Calculated properties

1. CoO (F-43m), spins parallel: DFT (PBEsol) (remark: doubtful) net magnetic moment μ 0.91 Bohr magnetons per atom
2. FeCoSi (P63/mmc): DFT (r2SCAN) net magnetic moment μ 1.07 Bohr magnetons per atom
3. NiPt₂Cu₃ (Pmmm, #47): PBEsol+SOC net magnetic moment μ 0.15 Bohr magnetons per atom
4. EuPd2Si2 (P4/nmm): r²SCAN+SOC net magnetic moment μ 1.36 Bohr magnetons per atom
5. Mn₃Al₅ (Cmmm, #65): BEEF-vdW net magnetic moment μ 0.00 Bohr magnetons per atom
6. V₂CrB₆ (P6/mmm, #191): rSCAN net magnetic moment μ 0.16 Bohr magnetons per atom
7. C6H14Cl4CoAs2 (P21/c): SCAN+rVV10 net magnetic moment μ 0.11 Bohr magnetons per atom
8. MnAu₂Ag₆ (P1̄, #2): DFT (LDA) net magnetic moment μ 0.45 Bohr magnetons per atom
9. LaEuAg₂Cu₂Ge₄ (C222, #21), at the lattice parameters of SrEuAg₂Cu₂Ge₄: DFT (r2SCAN) net magnetic moment μ 0.69 Bohr magnetons per atom
10. Pd6CoAl2 (Fmmm), +2% biaxial strain in the (001) plane: rMS-RPBEl net magnetic moment μ 0.28 Bohr magnetons per atom
11. CaFeOS (Cmc21): GAM net magnetic moment μ 0.00 Bohr magnetons per atom
12. Hf₃VS₈ (R3̄m, #166): r²SCAN+SOC net magnetic moment μ 0.08 Bohr magnetons per atom
13. Gd6UO12 (R-3): PBEsol+U+D3(BJ)-ATM net magnetic moment μ 2.21 Bohr magnetons per atom
14. O (oxygen) (P4₂/mnm, #136), at 2 GPa: sX-LDA net magnetic moment μ 1.00 Bohr magnetons per atom
15. Ba₂VO₄ (I4/mmm, #139): hybrid DFT (HSE06) net magnetic moment μ 0.14 Bohr magnetons per atom
16. BaIrF6 (R-3m), -1.5% uniaxial strain along [11-20]: DFT (r2SCAN) net magnetic moment μ 0.12 Bohr magnetons per atom